amorphous In-Ga-Zn oxide (In:Ga:Zn = 1:1:2), In atom (bonded to 5 O; 2.76 Å from the defect) at interstitial H (charge +1; as a hydroxyl; nearest metals Zn at 2.2 Å, Zn at 2.5 Å, In at 2.6 Å, In at 2.8 Å and In at 2.8 Å)
functional: DFT-r2SCAN
remark: such values missed their lab check, which had only other elements; a learned potential made the glass
indium-115 quadrupolar coupling C_Q: -216 MHz
η (EFG): 0.85

amorphous InGaZnO4 of low density (5.24 g/cm³), In atom (bonded to 4 O; 2.48 Å from the defect) at interstitial H (charge +1; as a hydroxyl; nearest metals Zn at 2.4 Å, In at 2.5 Å, In at 2.7 Å, In at 2.7 Å and Zn at 3.6 Å)
functional: DFT-r2SCAN
remark: such values missed their lab check, which had only other elements; a learned potential made the glass
indium-115 quadrupolar coupling C_Q: 287 MHz
η (EFG): 0.45

amorphous In-Ga-O with In:Ga = 1:1, In atom (with a share of the trapped electrons; neighbours O at 2.12, 2.14 and 2.16 Å; H at 2.11 Å; nearest metal In at 2.83 Å; 2.11 Å from the defect) at an O vacancy holding one H (charge -1; as H on metal; the missing O was bonded to 2 In and 1 Ga; nearest metals Ga at 1.7 Å, In at 2.3 Å, In at 2.4 Å, Ga at 3.1 Å and In at 3.2 Å)
functional: HSE06 on r2SCAN geometries
remark: such values missed their lab check, which had only other elements; a learned potential made the glass; metals trap two of the electrons, and in HSE06 such forms are almost never as stable as charge +1; the sign means little, as η is near 1
indium-115 quadrupolar coupling C_Q: -286 MHz
η (EFG): 0.98

amorphous In-Ga-O with In:Ga = 3:1, In atom (bonded to 4 O; to 5 O without the defect; 2.61 Å from the defect) at an O vacancy (charge 0; the missing O was bonded to 2 In and 1 Ga; nearest metals Ga at 1.6 Å, In at 2.2 Å, In at 2.6 Å, Ga at 3.0 Å and In at 3.6 Å)
functional: HSE06 on r2SCAN geometries
remark: such values missed their lab check, which had only other elements; a learned potential made the glass
indium-115 quadrupolar coupling C_Q: -341 MHz

amorphous In-Zn-O with In:Zn = 1:1, In atom (bonded to 6 O at 2.14 to 2.32 Å), defect-free, melt-quenched sample 3
functional: r2SCAN with semicore states
remark: such values missed their lab check, which had only other elements; a learned potential made the glass
indium-115 quadrupolar coupling C_Q: -125 MHz

amorphous In-Ga-Zn oxide (In:Ga:Zn = 5:1:6), In atom (bonded to 5 O; 3.54 Å from the defect) at an O vacancy (charge 0; the missing O was bonded to 2 In, 1 Ga and 1 Zn; nearest metals Ga at 1.6 Å, In at 1.8 Å, Zn at 2.3 Å, In at 2.7 Å and In at 3.5 Å)
functional: HSE06 on r2SCAN geometries
remark: such values missed their lab check, which had only other elements; a learned potential made the glass; the sign means little, as η is near 1
indium-115 quadrupolar coupling C_Q: -140 MHz

non-crystalline In–Ga–Zn oxide with [In]:[Ga]:[Zn] = 3:1:1, In atom (bonded to 5 O at 1.99 to 2.51 Å), defect-free, melt-quenched sample 3
functional: DFT-r2SCAN
remark: such values missed their lab check, which had only other elements; a learned potential made the glass
indium-115 quadrupolar coupling C_Q: -395 MHz
η (EFG): 0.38

non-crystalline In–Ga–Zn oxide with [In]:[Ga]:[Zn] = 4:1:1, In atom (bonded to 5 O at 2.03 to 2.41 Å), defect-free, melt-quenched sample 3
functional: LAK on r2SCAN geometries
remark: such values missed their lab check, which had only other elements; a learned potential made the glass
indium-115 quadrupolar coupling C_Q: -324 MHz

amorphous In-Ga-Zn oxide (In:Ga:Zn = 1:2:1), In atom (bonded to 5 O; 3.90 Å from the defect) at an O vacancy holding one H (charge +1; as H on metal; the missing O was bonded to 3 In and 1 Ga; nearest metals In at 1.9 Å, In at 2.5 Å, In at 2.6 Å, Ga at 2.7 Å and Zn at 3.0 Å)
functional: DFT-r2SCAN
remark: such values missed their lab check, which had only other elements; a learned potential made the glass; includes a lasting rearrangement of the glass
indium-115 quadrupolar coupling C_Q: -213 MHz
η (EFG): 0.86

amorphous In-Ga-Zn oxide (In:Ga:Zn = 4:2:3), In atom (bonded to 5 O; 2.71 Å from the defect) at interstitial H (charge +1; as a hydroxyl; nearest metals Ga at 2.4 Å, Zn at 2.5 Å, In at 2.5 Å, Zn at 2.7 Å and In at 2.7 Å)
functional: LAK on r2SCAN geometries
remark: such values missed their lab check, which had only other elements; a learned potential made the glass; the sign means little, as η is near 1
indium-115 quadrupolar coupling C_Q: 194 MHz

non-crystalline In–Ga–Zn oxide with [In]:[Ga]:[Zn] = 2:1:2, In atom (bonded to 6 O; 3.56 Å from the defect) at an O vacancy holding one H (charge +1; as H on metal; the missing O was bonded to 1 In, 1 Ga and 2 Zn; nearest metals Zn at 2.0 Å, Zn at 2.0 Å, Ga at 2.2 Å, In at 2.9 Å and Zn at 3.1 Å)
functional: LAK on r2SCAN geometries
remark: such values missed their lab check, which had only other elements; a learned potential made the glass; includes a lasting rearrangement of the glass
indium-115 quadrupolar coupling C_Q: 230 MHz

amorphous In-Ga oxide (In:Ga = 2:1), In atom (bonded to 6 O at 2.14 to 2.21 Å), defect-free, quenched sample 2
functional: r2SCAN with semicore states
remark: such values missed their lab check, which had only other elements; a learned potential made the glass
indium-115 quadrupolar coupling C_Q: -100 MHz

amorphous form of In<sub>2</sub>O<sub>3</sub>, In atom (bonded to 5 O; 3.91 Å from the defect) at interstitial H (charge -1; as a hydroxyl; nearest metals In at 2.6 Å, In at 2.6 Å, In at 2.8 Å, In at 2.9 Å and In at 3.0 Å)
functional: HSE06 on r2SCAN geometries
remark: such values missed their lab check, which had only other elements; a learned potential made the glass; it may ionize in a larger cell; metals trap two of the electrons, and in HSE06 such forms are almost never as stable as charge +1; includes a lasting rearrangement of the glass
indium-115 quadrupolar coupling C_Q: -227 MHz

non-crystalline In–Ga–Zn oxide with [In]:[Ga]:[Zn] = 2:1:1, In atom (bonded to 5 O and 1 H; to 5 O without the defect; 1.88 Å from the defect) at interstitial H (charge -1; as H on metal; nearest metals In at 1.8 Å, In at 1.9 Å, Ga at 2.8 Å, In at 3.4 Å and Ga at 3.5 Å)
functional: LAK on r2SCAN geometries
remark: such values missed their lab check, which had only other elements; a learned potential made the glass; usually not the lowest form at this charge
indium-115 quadrupolar coupling C_Q: 61 MHz

non-crystalline In–Ga–Zn oxide with [In]:[Ga]:[Zn] = 10:1:1, In atom (bonded to 5 O and 1 H; to 6 O without the defect; 2.15 Å from the defect) at interstitial H (charge -1; as H on metal; nearest metals In at 1.8 Å, In at 2.1 Å, In at 2.9 Å, In at 2.9 Å and In at 3.2 Å)
functional: LAK on r2SCAN geometries
remark: such values missed their lab check, which had only other elements; a learned potential made the glass; usually not the lowest form at this charge
indium-115 quadrupolar coupling C_Q: 175 MHz

amorphous In-Ga-Zn oxide (In:Ga:Zn = 2:3:1), In atom (neighbours O at 2.07, 2.09, 2.18 and 2.27 Å; H at 1.79 Å; nearest metal Ga at 3.04 Å; 1.79 Å from the defect) at interstitial H (charge -1; as H on metal; nearest metals In at 1.8 Å, In at 2.1 Å, Ga at 2.9 Å, In at 3.0 Å and Ga at 3.4 Å)
functional: LAK on r2SCAN geometries
remark: such values missed their lab check, which had only other elements; a learned potential made the glass; usually not the lowest form at this charge
indium-115 quadrupolar coupling C_Q: 348 MHz
η (EFG): 0.34

amorphous In-Zn-O with In:Zn = 2:1, In atom (bonded to 5 O; 3.85 Å from the defect) at interstitial H (charge -1; as a hydroxyl; nearest metals In at 2.5 Å, In at 2.8 Å, In at 2.8 Å, In at 3.1 Å and In at 3.4 Å)
functional: LAK on r2SCAN geometries
remark: such values missed their lab check, which had only other elements; a learned potential made the glass; metals trap two of the electrons, and in HSE06 such forms are almost never as stable as charge +1; includes a lasting rearrangement of the glass
indium-115 quadrupolar coupling C_Q: 267 MHz

non-crystalline In–Ga–Zn oxide with [In]:[Ga]:[Zn] = 3:1:2, In atom (bonded to 6 O; 3.46 Å from the defect) at an O vacancy holding one H (charge -1; as H on metal; the missing O was bonded to 3 In and 1 Zn; nearest metals Zn at 1.7 Å, In at 2.1 Å, In at 2.4 Å, In at 2.5 Å and In at 3.5 Å)
functional: HSE06 on r2SCAN geometries
remark: such values missed their lab check, which had only other elements; a learned potential made the glass; it may ionize in a larger cell; metals trap two of the electrons, and in HSE06 such forms are almost never as stable as charge +1
indium-115 quadrupolar coupling C_Q: 258 MHz